HfNBr/SnSb2Te4 van der Waals heterostructure by r²SCAN+rVV10 → interlayer binding energy per unit area 13.8 meV/Å², van der Waals gap 3.59 Å, interface dipole -0.0669 eV
Fm-3m Ag(100) on P42/mnm CoF2(110) by r²SCAN+rVV10 with HSE06 band edges (remark: this method failed a lab check: a barrier's change between two metals on one substrate) → Ec − EF at the interface 2.15 eV, EF − Ev at the interface 2.82 eV
BaMg2P2(0001) with a hexagonal CdSe(0001)A overlayer by r²SCAN+rVV10 → ideal work of separation (W_sep) 1.12 J m-2, minimum atom–atom distance between film and substrate 2.65 Å, interface dipole 0.901 eV
Sc2O (Fd-3m) by r²SCAN → shear modulus 40 GPa, E 106 GPa